With TASK, we obtain for Ba4Au2WO6 (P-3m1) an excess of the minimum direct energy gap over Eg (DFT, TASK functional) of 0.03 eV. With TASK, we obtain for CuBe3AlO5 (R3m) an excess of the minimum direct energy gap over Eg (DFT, TASK functional) of 0.00 eV. With TASK, we obtain for HfO2 (Pa-3) an excess of the minimum direct energy gap over Eg (DFT, TASK functional) of 0.60 eV. Calculations on BeWN2 (R3m) with TASK yield an excess of the minimum direct energy gap over Eg (DFT, TASK functional) of 0.12 eV. Calculations on Ga3Cl7 (Pna21) with TASK yield an excess of the minimum direct energy gap over Eg (DFT, TASK functional) of 0.00 eV. Calculations on Be3TaN3 (P-6m2) with TASK yield an excess of the minimum direct energy gap over Eg (DFT, TASK functional) of 0.24 eV. Calculations on CaTaAsO6 (Pna21) with TASK yield an excess of the minimum direct energy gap over Eg (DFT, TASK functional) of 0.12 eV. With TASK, we obtain for Zr2TeO7 (P21/c) an excess of the minimum direct energy gap over Eg (DFT, TASK functional) of 0.00 eV. Calculations on Ta2Co2GeSi (P-4m2) with TASK yield an excess of the minimum direct energy gap over Eg (DFT, TASK functional) of 0.43 eV. Calculations on Zn2AlO2(BO3) (Pbam) with TASK yield an excess of the minimum direct energy gap over Eg (DFT, TASK functional) of 0.00 eV.